Calculated properties

When the rhombohedral AgAl(11-20) surface [#166] (thickness t = 5.8 Å) is calculated with PBEsol, the surface energy is 1.02 J/m2.
We ran PBEsol on a neutral Si monovacancy (site 3 of 4) in monoclinic TiPt3Si4 [#6] (32-atom supercell) and found that its density of states within about 0.4 eV of the Fermi level is 0.538 states/eV per atom.
We ran SCAN on orthorhombic CrGe2SeS2 [#71] and found that its density of states within about 0.4 eV of the Fermi level is 0.252 states/eV per atom, its spin polarisation near the Fermi level is 97.89 % and its largest spin moment on one atom is 3.786 μB.
When the orthorhombic GeSc2Se2Te2(100) surface [#44] (thickness t = 8.3 Å) is calculated with LDA, the calculated band gap is 0.34 eV.